Simulation summary

PW6B95-D3(BJ)//ωB97X-D3(BJ) predicts that the exchange reaction Co(CH2CHCH2)(CO)3(g) + Si2H6(g) → CoH(CO)3(g) + CH2CHCH2SiH2SiH3(g) (remark: not checked against measurements; DFT didn't confirm the whole path; a structure keeps a stray imaginary mode; part of the path wasn't followed, so the barrier may be higher) has a H(TS) − ΣH(isolated reactants) at 298 K for the singlet path of 121.3 kJ mol⁻¹.

DFT (r2SCAN) predicts that an O atom (bonded to 2 Ga and 1 Zn; 2.74 Å from the defect) at interstitial H (charge +1; as a hydroxyl; nearest metals Zn at 2.4 Å, Zn at 2.5 Å, Zn at 2.5 Å, Zn at 2.6 Å and Zn at 2.6 Å) in amorphous Ga-Zn-O with Ga:Zn = 1:5 (remark: such values missed their lab check; a learned potential made the glass) has a ¹⁷O quadrupole coupling constant (C_Q) of 5.09 MHz and an asymmetry parameter of the nuclear quadrupole interaction of 0.59.

hybrid DFT (HSE06) predicts that the vacancy–As complex (VC–AsSi) in 4H-silicon carbide (4H polytype, charge +2, spin 1/2, on the hexagonal site of C and the hexagonal site of Si, about C3v symmetry, nucleus: Si with 4 C at 1.88 to 1.91 Å, 6.16 Å from the atom with the most spin, mean of 3 alike) (remark: the isotropic part lacks core polarization) has an isotropic ²⁹Si hyperfine parameter A_iso of -10.3 MHz and an anisotropic ²⁹Si hyperfine constant b (A∥ = a + 2b) of -1.00 MHz.

PBE0-D3(BJ) gives the gas-phase reaction AlH2Cl → AlHCl + H (remark: not checked against measurements) a bond dissociation enthalpy at 298 K of 330.2 kJ mol⁻¹ and a reaction entropy ΔS_r (298 K, 1 bar) of 120 J/(mol K).

r2SCAN+rVV10 gives a surface N atom (bonded to 2 Si, and to Si of the adsorbate; 1.3 Å below the adsorbate-free surface's top heavy atom) beside the adsorbed product of the step N-H* + N-SiH(NMe2)2* → (N)2SiH(NMe2)* + HNMe2 (earlier: SiH(NMe2)3 binds at N-H and loses NMe2 as HNMe2) on β-Si3N4(0001) surface with 6.0 NH2 and 6.0 NH groups per nm² (areal coverage of 0.67 per square nanometer) (remark: the product may have lower forms) a minimum N–Si bond length of 1.74 angstrom, a length of the longest nitrogen–silicon bond of 1.75 angstrom and a r(N_surf–Si_ads) of 1.78 angstrom.

ωB97M-V//ωB97X-D3(BJ) gives the gas-phase dissociative electron attachment e⁻ + SiCpF2 → SiCpF⁻ (rearranged) + F (remark: not checked against measurements) a thermochemical reaction threshold ΔE(0 K) of 4.16 eV.

DFT (LDA) predicts that rutile TiO2 with 2 La for Ti and 1 O vacancy in 8 formula units (lowest arrangement found, (110) film at +2% biaxial strain, space group P1, the ideal rutile cell's axes a ≤ b) (remark: not checked against measurements; the rutile cell is partly reconstructed; for one orientation of the dopants) has a cell parameter a of 4.928 angstrom, a b-axis lattice constant of 4.989 angstrom, a cell parameter along the c axis of 3.122 angstrom, a volume per formula unit of 37.67 Å^3 and a maximum angular distortion of the unit cell from 90° of 9.5 deg.

DFT (r2SCAN) gives an In atom (bonded to 6 O; 3.50 Å from the defect) at interstitial H (charge -1; as H on metal; nearest metals Zn at 1.6 Å, Ga at 1.8 Å, In at 3.0 Å, Zn at 3.5 Å and In at 3.5 Å) in amorphous indium gallium zinc oxide with an atomic ratio of In:Ga:Zn = 2:1:2 (remark: such values missed their lab check, which had only other elements; a learned potential made the glass; usually not the lowest form at this charge; includes a lasting rearrangement of the glass) a C_Q (e²qQ/h) of ¹¹⁵In of -129 MHz and an asymmetry parameter of the nuclear quadrupole interaction of 0.69.

HSE06 on r2SCAN geometries gives an H atom (neighbours Ga at 1.56 Å (which has 3 O), Zn at 2.20 Å (4 O); nearest O at 2.50 and 2.63 Å) at an O vacancy holding one H (charge -1; as H on metal; the missing O was bonded to 2 Ga and 2 Zn; nearest metals Ga at 1.8 Å, Ga at 2.2 Å, Zn at 2.4 Å, Zn at 2.6 Å and Zn at 2.9 Å) in amorphous indium gallium zinc oxide with an atomic ratio of In:Ga:Zn = 1:3:6 (remark: such values missed their lab check, which had only other elements; a learned potential made the glass; metals trap two of the electrons, and in HSE06 such forms are almost never as stable as charge +1) an electric quadrupole coupling constant C_Q of the ²H nucleus of 0.076 MHz and an asymmetry parameter of the nuclear quadrupole interaction of 0.15.

DFT (r2SCAN) gives an O atom (bonded to 1 In, 1 Ga and 1 Zn; 3.06 Å from the defect) at interstitial H (charge -1; as H on metal; nearest metals In at 1.7 Å, Ga at 2.5 Å, Ga at 2.6 Å, Zn at 3.2 Å and Ga at 3.3 Å) in amorphous In-Ga-Zn oxide (In:Ga:Zn = 2:2:1) (remark: such values missed their lab check; a learned potential made the glass; usually not the lowest form at this charge; includes a lasting rearrangement of the glass; the sign means little, as η is near 1) a ¹⁷O quadrupole coupling constant (C_Q) of -3.31 MHz and an asymmetry parameter of the nuclear quadrupole interaction of 0.95.

optB88-vdW//rev-vdW-DF2 predicts that SiH/t-MoSi2(112), Si-terminated surface (slab cell with a surface area of 1.24 nm²) (remark: not checked against measurements; the surface itself rearranges) has an E_f per adsorbate at 13.7 nm⁻² (average, referenced to SiH4(g) and H2(g)) of 0.05 eV.

scalar-relativistic ωB97M-V gives a free pair of neutral magnesium and titanium atoms (lowest electronic state found, classical scattering, repulsive part of the potential, vs. center-of-mass energy) (remark: not checked against measurements) a momentum-transfer cross section at 100 eV of 3.10 Å², a momentum-transfer cross section at 300 eV of 1.63 Å², a momentum-transfer cross section at 1000 eV of 0.725 Å² and a momentum-transfer cross section at 3000 eV of 0.321 Å².

DFT (r2SCAN) gives an extra Al atom in amorphous WO3 (charge +3, mean over cells' lowest sites) (remark: this method missed its lab check; a learned potential made the glass) a nearest-neighbour distance from Al of 1.77 angstrom.

r2SCAN+rVV10//rev-vdW-DF2 gives N2H4/Mo(110) (remark: the same calculation in rev-vdW-DF2 missed its lab check on binding energies) a ΔG of adsorption at 200 °C and a pressure of 10 Pa, harmonic adsorbate model of -0.59 eV, a ΔG of adsorption at 300 °C and a pressure of 10 Pa, harmonic adsorbate model of -0.33 eV and a ΔG of adsorption at 400 °C and a pressure of 10 Pa, harmonic adsorbate model of -0.08 eV.

LAK + Boltzmann transport with a constant mean free path gives Zr2Be17 in R-3m (r2SCAN structure) (remark: the same calculation in r2SCAN missed its lab check) an ordinary R_H at 295 K (H ∥ a, low-field limit, negative if electron-like) of 1.60 ×10⁻¹⁰ m³/C, an initial slope dρ_H/dB of the ordinary Hall resistivity at 295 K for B ∥ c (negative if electron-like) of 0.831 ×10⁻¹⁰ m³/C and an ordinary Hall effect (OHE) coefficient averaged over orientations at 295 K (weak field, negative for electrons) of 1.34 ×10⁻¹⁰ m³/C.

DFT (r2SCAN) gives an O atom (bonded to 3 In and 1 Zn at 1.98 to 2.33 Å) in amorphous In-Zn-O with In:Zn = 1:1 (no defects, quench #2) (remark: such values missed their lab check; a learned potential made the glass) a ¹⁷O quadrupole coupling constant (C_Q) of -2.60 MHz and an asymmetry parameter of the nuclear quadrupole interaction of 0.87.